Task: estimate the DFT-PBEsol result for tetragonal ZrTi$_2$W (space group P4/mmm).
Answer: bulk modulus K 132 GPa

Q: What does HSE06+BSE give for monoclinic BaHBr$_2$ (space group P2/m)?
A: The 589 nm refractive index with excitonic contributions included is 2.018.

Q: What does SOGGA give for orthorhombic Ti$_5$Co (space group Cmmm)?
A: The volume per atom is 15 Å3/atom.

Q: What does DFT (r2SCAN) give for LaTaNbPt2 (space group I-4m2)?
A: The volume per atom is 22 Å3/atom.